{"formula": "AlScBi2O6", "sg": "P4/mmm, tetragonal", "case": "at 1.5 GPa", "xc": "GGA-PBEsol", "unit cell dimension a [Å]": 3.911, "unit-cell parameter c [Å]": 7.680, "D_calc [g/cm^3]": 8.283, "mean distance to the closest neighbouring atom [Å]": 2.056, "min. Al–1NN distance [Å]": 1.797, "d_max from Al to its first coordination shell [Å]": 1.955}
{"formula": "CsCdF3", "sg": "Pm-3m", "xc": "LAK", "average volume per atom [Å³/atom]": 18.3}
{"formula": "chalcopyrite zinc germanium diarsenide", "sg": "I-42d, tetragonal", "xc": "r²SCAN", "calculated minimum direct energy gap [eV]": 0.630, "experiment": "band gap = 1.15 eV"}
{"formula": "VTiGe2", "sg": "Pmmm, orthorhombic", "xc": "GGA-PBEsol", "average volume per atom [Å³/atom]": 14.8}
{"formula": "CoMnSc", "sg": "Imma, orthorhombic", "xc": "GGA-PBEsol", "remark": "not the ground state", "net magnetization [μ_B/atom]": 0.39}
{"formula": "NiAl2", "sg": "P-3m1", "case": "-2.4% uniaxial strain along [0001], other dimensions held", "xc": "PW91", "remark": "doubtful", "⟨v_F⟩ [10⁵ m/s]": 5.968}
{"formula": "ZrSSe", "case": "nanosheet, at the lattice parameters of PtSSe", "xc": "HSE06@PBE", "calculated minimum direct energy gap [eV]": 2.238}
{"formula": "elemental tantalum (Ta)", "sg": "Fm-3m, cubic", "xc": "LDA", "mean density of states in a window of roughly ±0.2 eV centred on E_F [states/eV per atom]": 1.201, "⟨v_F⟩ [10⁵ m/s]": 5.834}